DFT (PBEsol) run on MgHgH₃F [Amm2] (remark: without LO-TO splitting) finished: highest optical phonon frequency at Γ = 1458 1/cm
r2SCAN meta-GGA run on Li2CdSn [Fm-3m] finished: average volume per atom = 18.7 Å3/atom
GFN1-xTB (tight binding) run on Si₅CGe₄ [R3m] finished: electronic DOS in a window of about ±0.2 eV centered on the Fermi energy = 0.063 states/eV per atom
DFT (PBE) run on InSc₃N₄ [Pmm2] finished: lowest zone-center optical phonon frequency (negative if imaginary) = 82.36 1/cm
HSE06@PBE run on InGaAl₂P₄ [Pm] finished: calculated E_gap = 2.25 eV
DFT-LDA run on AgGaSSe [Pm], -1.5% biaxial strain parallel to (010) (remark: doubtful) finished: electronic DOS in a window of about ±0.2 eV centered on the Fermi energy = 0.348 states/eV per atom
r2SCAN meta-GGA run on Ni₂Y [Fd3̄m] finished: bulk modulus B_0 = 128 GPa
rSCAN run on tetragonal BaNi₂As₂ [I4/mmm], +3% [001] uniaxial strain finished: electronic DOS in a window of about ±0.2 eV centered on the Fermi energy = 0.750 states/eV per atom
PET-MAD-S 1.6+D3(BJ) (machine-learned potential) run on CsRbMg₂Br₆ [P6̄m2] finished: average volume per atom = 31.3 Å3/atom
DFT (PBEsol) run on LiInO₂ [R3̄m], -1.5% [0001] uniaxial strain (remark: without LO-TO splitting) finished: highest optical phonon frequency at Γ = 487 1/cm
PBE+U run on Ca₂Ni₂Ta₃O₁₀ [Fmm2] finished: max. atomic spin moment m_s = 0.970 μ_B
r2SCAN meta-GGA run on Cu2WS4, sheet, +4% biaxial strain in its plane (remark: without LO-TO splitting) finished: highest optical phonon frequency at Γ = 458 1/cm
DFT (PBEsol) run on Zr2Fe3Ga [P63/mmc], +1.6% biaxial strain in the (10-10) plane finished: lattice parameter c = 8.183 Å, crystallographic density D_x = 7.983 g cm⁻³, average distance from each atom to its closest neighbor = 2.569 Å, minimum first-shell distance around Fe = 2.379 Å, longest Fe bond length in the first coordination shell = 2.941 Å, strain perpendicular to the (101̄0) plane = -1.054 %
DFT (PBE) run on NbC [P6₃/mmc] finished: crystallographic density D_x = 7.753 g cm⁻³, average distance from each atom to its closest neighbor = 2.241 Å, a = 3.116 Å, lattice parameter c = 5.343 Å, mean distance between the carbon site and the 6 closest atoms = 2.241 Å; vs experimental value: NbC (cubic, Fm-3m): density = 7.82 g/cm³ (298 K)
r2SCAN+D3(BJ) run on NbMo₂WSe₈ [Pmm2], -1.5% biaxial strain parallel to (010) finished: longest Mo bond length in the first coordination shell = 2.528 Å, strain perpendicular to the (010) plane = 0.677 %
DFT (PBEsol) run on TaSi₄C₅ [R3m] finished: E_f = -0.10 eV/atom